DFT results

FePtNi6 (Pmm2), (001)-plane biaxial strain: +1.5% | DFT-PBEsol | lattice constant a: 4.139 Å | lattice constant b: 5.109 Å | lattice constant c: 4.288 Å | density: 11.04 g/cm³ | mean distance to the nearest neighbour: 2.472 Å | shortest distance from Fe to its first shell of neighbours: 2.466 Å
rutile NiF2 (P42/mnm), +1.6% biaxial strain in the (001) plane, other dimensions held | DFT-PBE | mean electron mass: 2.15 electron masses
Cu3Se2 (Cmm2), (001)-plane biaxial strain: -3.6% | DFT (r2SCAN) | lattice constant a: 8.636 Å | lattice constant b: 8.637 Å | lattice constant c: 4.533 Å | density: 6.848 g/cm³ | mean distance to the nearest neighbour: 2.439 Å | shortest distance from Cu to its first shell of neighbours: 2.429 Å [experimental value: unstrained Cu3Se2 (umangite, P-421m): density = 6.604 g/cm³ (X-ray density)]
AgCuAl3 (P2/m), [100] axis strained uniaxially by +1% | DFT (LDA) | density of states within about 0.2 eV of the Fermi level: 0.270 states/eV per atom